First-principles data

Formula; System; Method; Remark; Result
a-In-Ga-Zn-O (In:Ga:Zn = 4:1:1) containing an O_i defect; at a site where it rests at charge 0 as a peroxide ion, with O bonded to In at 2.12 Å, Ga at 2.18 Å, and O bonded to Zn at 1.97 Å, In at 2.12 Å, Fermi level at the conduction band minimum, against ½O2; HSE06; "a learned potential made the glass; not checked against measurements, and a related check on crystals missed; a single hole may be bound too weakly; one site in one model; includes a lasting rearrangement of the glass; a lower form of another sort isn't counted"; defect formation energy, q = -1 0.25 eV
(2×1) reconstruction of clean Si(001); band of the Ge-H stretch of GeH bonded to Ge and two Si (one mode per cell) at the reacting site after the step SiH2Cl2(g) → SiHCl2* + H* (at the two atoms of one dimer (bare Ge and bare Ge)), simulation cell of 2.4 nm²; r2SCAN+rVV10; the product may have lower forms; "average length of the bonds undergoing the stretching vibration 1.537 angstrom; Cartesian force constant of the bonded pair projected onto the bond axis 15.3 eV/Å²"
a-In–Ga–Zn–O with cation ratio In:Ga:Zn = 2:1:1; "O atom (bonded to 2 In and 2 Zn; 3.90 Å from the defect) at an O vacancy holding two H (charge +2; as one H on metal and a hydroxyl; the missing O was bonded to 2 In and 2 Zn; nearest metals Zn at 1.9 Å, In at 2.2 Å, In at 2.2 Å, Zn at 2.6 Å and Zn at 3.5 Å)"; LAK on r2SCAN geometries; "such values missed their lab check; a learned potential made the glass"; electric quadrupole coupling constant C_Q of the O-17 nucleus 1.53 MHz
CHCHCHCHCC(ads) on Mo(111); -; rev-vdW-DF2; -; "nearest-neighbour C_ads–Mo_surf distance 2.12 angstrom; longest carbon-carbon bond length in the adsorbate 1.45 angstrom"